Simulation summary

NaLa<sub>2</sub>FeO<sub>6</sub> (R-3), ε<sub>biax</sub> = -1% in the (11-20) plane
functional: LAK
remark: doubtful
CBM effective mass: 1.92 m_0

HgZnSe<sub>2</sub> (R3m)
functional: HSEsol
calculated minimum direct band gap: 0.762 eV

MgZnGe2O6 (C2/c)
functional: SevenNet-l3i5 (machine-learned potential)
remark: without LO-TO splitting
top zone-centre optical mode: 779 cm-1

Li<sub>3</sub>CrS<sub>4</sub> (P-43m)
functional: BLYP
magnetization M: 0.1 μB per atom